Calculated properties

a mean-field microkinetic model on rev-vdW-DF2 (worse than guessing on published processes) run on thermal ALD of MoSi2 on Mo/Si-terminated tetragonal MoSi2(110) from MoBr4, then SiHCl3, then H2, doses: 10 Pa for 2 s then 100 Pa for 10 s then 100 Pa for 10 s, with 5 s purges (remark: this model missed its lab check; growth from the precursor alone may be false; some by-products' volatility is assumed; self-limited growth) finished: net Mo GPC at 200 °C = 0.76 atoms/nm², net Si GPC at 200 °C = 1.5 atoms/nm², net Mo GPC at 300 °C = 7.9 atoms/nm², net Si GPC at 300 °C = 16 atoms/nm²
a mean-field microkinetic model on rev-vdW-DF2 (worse than guessing on published processes) run on thermal ALD of Mo on Mo(110) from MoCp2Cl2, then HCHO, doses: 10 Pa for 2 s then 100 Pa for 10 s, with 5 s purges (remark: this model missed its lab check; the precursor already loosens a ligand as it lands; the model has no sink for the precursor's carbon, so any that stays limits growth; saturation is unsure, as dense layers rebuild the surface; no growth of Mo, with solid C favoured; that may be false, as this functional puts deposition too far uphill) finished: net Mo GPC at 100 °C = 0.00 atoms/nm², net Mo GPC at 200 °C = 0.00 atoms/nm²